r2SCAN+rVV10 gives the reaction BH2* → BH* + H* (decomposition of an adsorbed fragment; the group's H moves to a surface Si atom that is three or more bonds from its site, and its B atom bonds to a surface Si atom that is two bonds from its site) at the two atoms of one dimer (Si-BH2 and Si-H) on otherwise clean Si(001)-2×1 under −3.0% in-plane strain (surface cell area 2.22 nm²) (remark: a state with two lone dangling bonds may have a lower, spin-polarized form; the surface rearranged as it relaxed) a ZPE(final state) − ZPE(initial state) of 0.00 eV.
rev-vdW-DF2 gives the surface reaction CH3CHCH2_ads → CH3CHCH_ads + H_ads on single-crystal Ni(111) a C-H bond length in the transition state (breaking bond) of 1.73 Å, an absolute value of the transition-state imaginary frequency, frozen slab of 778 cm⁻¹, a net Bader charge on the adsorbate in the activated complex of -0.31 e and an E_ZPE(TS) − E_ZPE(IS) of -0.15 eV.
LAK ΔSCF on r2SCAN geometries gives an In atom (with a share of the trapped electrons; neighbours O at 2.10, 2.16, 2.25 and 2.26 Å; nearest metal Ga at 2.63 Å; 1.86 Å from the defect) at an O vacancy (charge 0; the missing O was bonded to 2 In and 1 Ga; nearest metals Ga at 1.7 Å, In at 1.9 Å, In at 2.7 Å, In at 3.5 Å and In at 3.6 Å) in InGaZnO4 in the amorphous phase (remark: not checked against measurements; a learned potential made the glass) an In 3d core-level binding energy shift relative to the In average in the defect-free film of -0.62 eV.
r2SCAN meta-GGA predicts that H-free amorphous silicon oxycarbide (9% C) with one extra In atom (+1 charge state, average over supercells) (remark: the glass is a bond-switching model) has a Bader charge of In in the initial state of the migration of 0.92 e, a M_tot (initial state of migration) of 0 μB, a nearest-neighbour distance of In in the initial state of migration of 2.74 Å and an E_strain(IS) of the amorphous host, migration of 0.24 eV.
ωB97X-D3(BJ) gives the gas-phase ligand exchange SiH2Cl2 + AlCl3 → SiHCl3 + AlHCl2 a d(Si–Cl) of the new bond in the first product of 2.03 Å, a Si–Cl Mayer bond order in the first product (new bond) of 1.22, a Si Hirshfeld charge (first product) of 0.35 e, an Al-H distance (new bond, second product) of 1.56 Å, a Mayer bond order (MBO) of the newly formed Al–H bond in the second product of 0.96 and an Al Hirshfeld charge (product 2) of 0.54 e.
r2SCAN (VASP) predicts that Zr on Ge's site at the extrinsic stacking fault on (111) in Ge (Fd-3m, No. 227) (charge state 0) has a Bader charge on Zr at the site closest to the fault plane of 1.4 e, a closest zirconium–germanium contact at the position nearest the plane of the fault of 2.586 Å, an off-center displacement of Zr at the site closest to the fault plane of 1.07 Å, a net atomic charge of Zr from Bader analysis, far from the fault of 1.4 e, a shortest nearest-neighbour distance d(Zr–Ge) at a site remote from the fault of 2.574 Å and an off-center displacement of Zr far from the fault of 0.94 Å.
LC-ωPBE-D3(BJ)/SMD//B3LYP-D4 gives the H3PO4-facilitated splitting of the Si–N linkage of Si(NH2)2F-N(SiH3)2 (a molecular model of silicon nitride) by water in aqueous media (plus 3 explicit H2O, etchant conc. 1 M, proceeding associatively) (remark: this method missed its lab check) a Gibbs energy of the Si–O bond-forming transition state TS4 referenced to infinitely separated reactants at 25 °C of -31.0 kJ/mol, a ΔG(separated reactants → adduct Int4) at 25 °C of -52.0 kJ/mol, a ΔG(INT5, adduct) at 25 °C relative to separated reactants of -58.8 kJ/mol, a Gibbs energy of the sixth transition state relative to the separated reactants (H transfer, 25 °C) of -36.7 kJ/mol, a free-energy change for forming the sixth intermediate (adduct) from the separated reactants at 25 °C of -56.6 kJ/mol and a Gibbs energy of the seventh transition state relative to the separated reactants (Si-N breaks, 25 °C) of -32.9 kJ/mol.
transition-state theory on HSE06-D3(BJ)//r2SCAN+rVV10 (no better than guessing on published processes) gives the initial uptake of (ethylcyclopentadienyl)(pyrrolyl)ruthenium with no inhibitor on amorphous Si3N4 film surface (4.3 NH2/nm² and 4.3 NH/nm²) against amorphous SiO2 film surface (4.1 OH/nm²) (gas-phase precursor at a pressure of 10 Pa) (remark: r2SCAN+rVV10 missed its lab check on sticking probabilities; first steps on ideal surfaces, not a film's selectivity; one patch of a glass that a learned potential made; the slab has a lower form; this approach missed its lab check on selectivity; uptake on SiO2 is rough) a log10[uptake rate on Si3N4 / uptake rate on SiO2] at 350 °C of -7.4.
r2SCAN meta-GGA gives Rh on Si's site in zinc-blende SiGe (F-43m) (an ordered alloy, in its lowest form at each charge) (remark: not checked against measurements) a relaxation volume (charge state +1, electron reservoir at the VBM) of -0.7 Å³, a ΔV_rel (q = +1, EF = EC) of -3.5 Å³, a dΔE_f/dε for (001) in-plane biaxial strain (positive in tension), q = +1, εF = 0 at the VBM of 5 meV/% and a ∂E_form/∂ε for [110] uniaxial loading with free lateral relaxation, tensile strain positive, charge +1, Fermi energy at the VBM of 2 meV/%.
r2SCAN on HSE06 geometries predicts that the O-O pair (O_i–O_i) in α-Al2O3 (charge +1, spin 1/2, about C1 symmetry, nucleus: O with 4 Al at 1.84 to 2.05 Å, 2.25 Å from the atom with the most spin) has an e²qQ/h for ¹⁷O of 1.68 MHz and a N↑ − N↓ in the atom's Voronoi cell of 0.107 electrons.
ωB97M-V//ωB97X-D3(BJ) predicts that the gas-phase dissociative electron attachment e⁻ + SnHEt2 → SnEt2⁻ + H (remark: not checked against measurements) has a thermodynamic threshold energy at 0 K of 1.20 eV.
r2SCAN meta-GGA gives an O atom (bonded to 3 Ga; 2.82 Å from the defect) at interstitial H (charge -1; as H on metal; nearest metals Zn at 1.6 Å, Ga at 2.2 Å, Ga at 2.4 Å, Ga at 2.9 Å and Ga at 3.0 Å) in non-crystalline Ga-Zn oxide of metal composition Ga:Zn = 1:1 (remark: not checked against measurements; a learned potential made the glass; usually not the lowest form at this charge; without the cell's charged background, about 0.2 eV higher per unit of positive charge; with the core hole its sign may differ) an O 1s XPS binding energy shift (initial-state approximation) referenced to the mean of all O sites in the defect-free film of -0.04 eV and a ΔEB(O 1s, initial state) with respect to the same site in the defect-free cell of 0.03 eV.
rev-vdW-DF2 predicts that a parallel bilayer of HfS2 on GaS midway between AbbA BcA and AbbA CaB stacking (sites lettered from the bottom, anions in capitals, strained to a common lattice) (remark: not checked against measurements; sensitive to the choice of valence shells) has an interlayer sliding energy relative to the AbbA BcA registry of 18.13 meV per unit cell and a vertical distance between the nearest atomic planes of adjacent layers of 3.161 Å.
r2SCAN+rVV10 gives one NO molecule in OSG (SiCOH) with a Si-CH2-Si to Si-O-Si ratio of 1:3 (Si32C16O48H32 cell) (at the transition state in the bottleneck of one simulation cell, centered 1.82 Å from the nearest atom of the unperturbed glass, shortest contact O···H 2.21 Å) (remark: the glass is a bond-switching model; the search can miss sites where the gas takes an electron or reacts) an ω_harm of the guest (highest mode, fixed host) of 1970 cm⁻¹, a 2nd highest harmonic frequency from the guest-only partial Hessian of 200 cm⁻¹, a 3rd highest guest harmonic frequency in the frozen-host approximation of 150 cm⁻¹, a 4th highest harmonic frequency of the guest (host atoms fixed) of 100 cm⁻¹ and a 5th highest harmonic frequency of the guest (host atoms fixed) of 90 cm⁻¹.
DD-RSH-CAM predicts that interstitial Cu in B4C (Cm) (remark: a lower state may be missing; a further charge may be stable; this method missed its lab check) has a highest thermodynamically stable charge state of 1 e and a minimum stable charge q_min of -1 e.
ωB97X-D3(BJ) gives gaseous CHCl2Br⁻ (doublet, in loosely held pieces, anion of: bromodichloromethane) a C–H separation of 1.097 Å, a shortest C–Cl distance of 1.706 Å and a C–Br separation of 3.518 Å.
TASK on r2SCAN geometries gives bulk Ge (Fd-3m) containing Te_Ge defects at a site fraction of 0.781% (3.4×10²⁰ cm⁻³) (periodic arrangement of neutral dopant atoms, undoped bulk r2SCAN cell dimensions, without spin-orbit coupling, E_CBM evaluated at L) (remark: not checked against measurements; the band edge that is followed isn't the host's outermost in this method) a calculated host Eg without dopants of 0.785 eV.
HSE06-D3(BJ)//r2SCAN+rVV10 predicts that the reaction O-H* + (O)2ZrCl2* → (O)3ZrCl* + HCl (later ligand exchange; following O-H* + ZrCl4 → O-ZrCl3* + HCl and then O-H* + O-ZrCl3* → (O)2ZrCl2* + HCl; the grafted Zr is bonded to two O and one OH of the surface) on amorphous SiO2 with a surface OH concentration of 4.1 per nm² (surface cell area 1.45 nm²) (remark: r2SCAN+rVV10 missed its lab check on barriers; one patch of a glass that a learned potential made) has an activation energy of 0.99 eV, an activation energy of the reverse reaction starting from the adsorbed products of 0.26 eV and an effective energy barrier including the desorption step (largest climb from any state to any later state) of 1.29 eV.
r2SCAN+rVV10 gives carbon-doped ZrO2 in the polar Pca2_1 phase, C on 6.25% of cation sites (unstressed, disorder represented by a single Zr30C2O64 quasirandom cell) a mean qB(C) of 2.36 e, a mean qB(Zr) of 2.69 e and a mean qB(O) of -1.33 e.
HSE06 on r2SCAN geometries gives InAs (F-43m) with Ga on 6.25% of the In sites (1.1×10²¹ cm⁻³) (periodic array of neutral dopants, at the undoped r2SCAN+rVV10 lattice, no spin-orbit coupling) (remark: not checked against measurements) a free-carrier-to-dopant ratio n_free/N_dop (carriers in host bands) of 0.00, a calculated host Eg without dopants of 0.382 eV and a calculated bandgap from the top of the filled bands to the bottom of the empty bands in the doped cell, on the sampled k-mesh of 0.335 eV.
harmonic transition-state theory on optB88-vdW//rev-vdW-DF2 predicts that the reaction CH3NCH* → CH3NC* + H* on Al/Ir-terminated IrAl(110) (remark: the same calculation in rev-vdW-DF2 missed its lab check on barriers) has a log10 k_fwd (s⁻¹) at 200 °C of 2.4, a log10 k_fwd (s⁻¹) at 300 °C of 4.3, a log10 k_fwd (s⁻¹) at 400 °C of 5.7 and a log₁₀(k_−1/s⁻¹), reverse step, per site with θ = 1 for each reacting adsorbate, T = 300 °C of -1.1.
HSE06+D3(BJ) predicts that an S vacancy with added 2 F near the interface of amorphous SiO2 on monolayer MoS2 (interface 1, 1.5 Å deep in the monolayer MoS2) (remark: one site in one model; one charge is only metastable; the defect moves or rebonds away from this site; includes a wider rearrangement of the stack; this method missed its lab check) has a -1/-2 transition energy above the valence-band top of single-layer MoS2 of 2.27 eV.
r2SCAN+rVV10 gives one copper atom on an unsupported, defect-free monolayer of 1T-PtSe2 (TS for passing through the sheet) an out-of-plane distance from the center plane of the sheet of 0.00 Å, a net Bader charge of Cu of 0.47 e, a Hirshfeld spin population of Cu, N↑ − N↓ of 0.01 μB, a total spin magnetic moment of 1 μB, a shortest Cu-Se distance of 2.25 Å and a shortest Cu-Pt distance of 2.32 Å.
r2SCAN+rVV10 gives lanthanum-doped wurtzite Al0.67Sc0.33N (8.33% of cation sites) ((0001) thin film under -2% biaxial strain, one quasirandom Al28Sc16La4N48 supercell) an average Z*_Born(Al) for directions perpendicular to c of 2.66 e, a mean Z*zz of Al (z ∥ c) of 2.73 e, an average Z*_Born(Sc) for directions perpendicular to c of 3.09 e, a mean Z*zz of Sc (z ∥ c) of 3.28 e, an average Z*_Born(La) for directions perpendicular to c of 3.86 e and a mean Z*zz of La (z ∥ c) of 3.85 e.
r2SCAN+rVV10 gives an m-Hf0.5Zr0.5O2 (-101) slab in vacuum (P21/c, 8 cation layers) (alternating Hf and Zr planes, 1 × (2 N substituted for 3 O) per 35 Å² cell on each surface) (remark: not checked against measurements) a surface energy γ (mean of both faces, relative to the crystal and free NH3 and H2O at 0 K) of 3.86 J/m^2, an E_form referenced to monoclinic P21/c bulk and free molecular NH3 and H2O at 0 K of 1056.3 meV per cation, a total energy change from the clean film per replacement of 3 O by 2 N, with NH3 uptake and H2O release (exothermic if negative) of 4.675 eV, a magnitude of the vacuum potential step across the slab of 0.01 eV and an ionization potential change ΔI compared with the bare slab (bulk valence band top to vacuum level, both faces averaged) of 0.28 eV.
r2SCAN-D4//ωB97X-D3(BJ) predicts that the product complex of the gas-phase reaction Hf(N(CH3)2)4 + SiH3NHSiH3 → Hf(N(SiH3)2)(N(CH3)2)3 + HN(CH3)2 (singlet; second reactant: a molecular model of an imide bridge; surface modeled: silicon nitride) (remark: not checked against measurements) has a 298 K enthalpy referenced to the isolated reactants of -97.9 kJ/mol.
r2SCAN on HSE06 geometries predicts that substitutional La on the Zr site (La_Zr) in m-ZrO2 (charge +2, spin 3/2, about C1 symmetry, nucleus: O with 3 Zr at 2.14 to 2.20 Å, 1 La at 2.38 Å and 1 O at 2.39 Å, 2.39 Å from the atom with the most spin) (remark: a lower, rearranged state exists; the sign means little, as η is near 1) has an e²qQ/h for ¹⁷O of -0.39 MHz.
rev-vdW-DF2 predicts that CH3CC* + O* -> CH2CC* + OH* on Mo (321) (remark: this method missed its lab check) has an activation energy Ea (reference: reactants adsorbed separately) of 1.41 eV.
rev-vdW-DF2 gives the surface reaction COOH_ads → CO2_ads + H_ads on single-crystal Ru(0001) (remark: this method missed its lab check) an energy barrier for the surface reaction from the adsorbed initial state of 0.95 eV.
HSE06 hybrid DFT gives interstitial C (C_i) in diamond (C) (minimum-energy configuration at every charge state) (remark: the spin is unsure) a (0/-1) charge transition level above the VBM at -1.5% hydrostatic volume change of 4.210 eV, a (0/-1) charge transition level above the VBM at +1.5% hydrostatic volume change of 4.192 eV, an Ev-referenced 0/-1 charge-state transition energy at -2% biaxial strain in the (001) plane, most favourable orientation of 3.962 eV, an Ev-referenced 0/-1 charge-state transition energy at +2% biaxial strain in the (001) plane, most favourable orientation of 3.750 eV, a (0/-1) charge transition level above the VBM at -1% strain under uniaxial stress along [110], most favorable defect orientation of 4.124 eV and a (0/-1) charge transition level above the VBM at +1% strain under uniaxial stress along [110], most favorable defect orientation of 4.079 eV.
HSE06 (relaxed in HSE06) predicts that a substitutional nitrogen impurity (N_O) in amorphous In-Ga-Zn-O of composition In:Ga:Zn = 2:2:1 (relative to half a molecule each of N2 and O2, electron chemical potential at the CBM, O site with original nearest neighbours Ga at 1.83, 1.99 Å and In at 2.14 Å) (remark: a learned potential made the glass; not checked against measurements, and a related check on crystals missed; one site in one model) has an E^f (q = +1) of 5.82 eV, an E^f (q = 0) of 4.52 eV and an E^f (q = -1) of 3.89 eV.
rev-vdW-DF2 gives Co on Ni(100) in pseudomorphic registry (remark: the same calculation in r2SCAN+rVV10 missed its lab check on wetting) a ΔE per atom for adding monolayer 1 from unstrained bulk metal (< 0 for wetting) of 0.15 eV, an areal energy cost of depositing the first monolayer from the bulk metal (negative if favorable) of 0.39 J/m^2, an Eb per atom at 1 ML vs. free atoms (positive = bound) of 5.02 eV and a burial energy per atom of the first monolayer, below the substrate's top layer of -0.20 eV.